Simulation summary

Ti2MnIr2AuGa2 [Pmm2] by r2SCAN meta-GGA -> electrons per atom (filled shells, Au 5d) 9.5, band centre from the Fermi level (filled shells, Au 5d) -5.95 eV, electrons per atom (filled shells, Ga 4s) 1.2, band centre from the Fermi level (filled shells, Ga 4s) -7.72 eV, electrons per atom (filled shells, Ga 4p) 2.6, band centre from the Fermi level (filled shells, Ga 4p) -4.00 eV
Ni3CuGa2 [No. 123] by r2SCAN meta-GGA -> reflectance (450 nm) 47 %, reflectance (550 nm) 54 %, reflectance (633 nm) 59 %, reflectance (650 nm) 60 %